| formula | system | method | quadrupole coupling eQVzz/h of ¹¹B [MHz] | field-gradient asymmetry η | net spin on the atom (in its Voronoi cell) [electrons] |
|---|---|---|---|---|---|
| c-BN | carbon-on-boron substitution paired with an oxygen-on-nitrogen substitution, charge +1, spin 1/2, about C3v symmetry, nucleus: B with 1 O at 1.53 Å and 3 N at 1.53 to 1.55 Å, 2.91 Å from the atom with the most spin, mean of 3 alike | HSE06 hybrid DFT | 1.34 | 0.26 | 0.001 |